First-principles data

- Co2O5P (C2/c): PBE0 largest site-resolved magnetic moment 3.03 μB, saturation magnetisation μ_0M_s 0.00 T
- F4LiMo (C2/m): r2SCAN largest site-resolved magnetic moment 1.11 μB, saturation magnetisation μ_0M_s 0.00 T, E(lowest non-FM order) − E(FM) -157 meV per magnetic atom
- AsCa3Tl (Cmcm): r2SCAN largest site-resolved magnetic moment 0.21 μB, saturation magnetisation μ_0M_s 0.00 T, magnitude of the spin polarization at the Fermi level 0.0 %, E(lowest non-FM order) − E(FM) -28.3 meV per magnetic atom
- Fe3Ni6O16Si3 (R3m): r2SCAN (remark: the magnetic order is undecided) largest site-resolved magnetic moment 3.70 μB, saturation magnetisation μ_0M_s 0.69 T, magnitude of the spin polarization at the Fermi level 100 %, E(lowest non-FM order) − E(FM) -96 meV per magnetic atom
- Al4FeHfIn (P4/mmm): r2SCAN largest site-resolved magnetic moment 1.23 μB, saturation magnetisation μ_0M_s 0.00 T, magnitude of the spin polarization at the Fermi level 0.0 %, E(lowest non-FM order) − E(FM) -27 meV per magnetic atom
- Cl2V (Pnnm): r2SCAN largest site-resolved magnetic moment 2.45 μB, saturation magnetisation μ_0M_s 0.00 T, E(lowest non-FM order) − E(FM) -9.3 meV per magnetic atom
- Cl3KSc (Pnma): r2SCAN (remark: the magnetic order is undecided) largest site-resolved magnetic moment 0.67 μB, saturation magnetisation μ_0M_s 0.09 T, magnitude of the spin polarization at the Fermi level 100 %, E(lowest non-FM order) − E(FM) 0.8 meV per magnetic atom
- Ca2I6Lu (P2/m): r²SCAN+rVV10 largest site-resolved magnetic moment 0.38 μB, saturation magnetisation μ_0M_s 0.00 T, E(lowest non-FM order) − E(FM) -14.7 meV per magnetic atom
- CuFePt2 (Cmmm): r2SCAN largest site-resolved magnetic moment 3.41 μB, saturation magnetisation μ_0M_s 0.00 T, magnitude of the spin polarization at the Fermi level 0.0 %, E(lowest non-FM order) − E(FM) -95.6 meV per magnetic atom
- xenotime-type EuO4P: r2SCAN largest site-resolved magnetic moment 5.97 μB
- BCeRh2Ru (P4/mmm): r2SCAN largest site-resolved magnetic moment 0.18 μB, saturation magnetisation μ_0M_s 0.07 T, magnitude of the spin polarization at the Fermi level 17 %, E(lowest non-FM order) − E(FM) 1 meV per magnetic atom
- brownmillerite Ca2Cr2O5: r²SCAN+U largest site-resolved magnetic moment 2.35 μB, saturation magnetisation μ_0M_s 0.00 T, E(lowest non-FM order) − E(FM) -40 meV per magnetic atom
- I2Zr (C2/m): r²SCAN+D3 largest site-resolved magnetic moment 0.56 μB, saturation magnetisation μ_0M_s 0.00 T, E(lowest non-FM order) − E(FM) -70 meV per magnetic atom
- CsRuO3 (P63/mmc): HSE06 largest site-resolved magnetic moment 1.45 μB, saturation magnetisation μ_0M_s 0.00 T
- F5PdRb2 (P4/mmm): r2SCAN largest site-resolved magnetic moment 0.42 μB, saturation magnetisation μ_0M_s 0.00 T, E(lowest non-FM order) − E(FM) -57 meV per magnetic atom
- AlGe5Mn6Y (P-6m2): r2SCAN largest site-resolved magnetic moment 3.19 μB, saturation magnetisation μ_0M_s 0.00 T, magnitude of the spin polarization at the Fermi level 0.0 %, E(lowest non-FM order) − E(FM) -35 meV per magnetic atom